DFT results

NbSn6V5Y [Cmm2] / SCAN (remark: doubtful: it includes the strain energy of another functional's geometry) / enthalpy of mixing ΔH_mix from the P6/mmm end members YNb6Sn6 and YV6Sn6 9.048 meV/atom